First-principles data

Within r2SCAN shifted to the HSE06 gap, rhombohedral NaHCl$_2$ (space group R$\bar{3}$m) is found to have a refractive index at long wavelengths of 1.57, an electronic permittivity of 2.46, a refractive index at 589 nm of 1.59, a birefringence at long wavelengths of 0.238, a birefringence at 589 nm of 0.254 and a Abbe number of 44.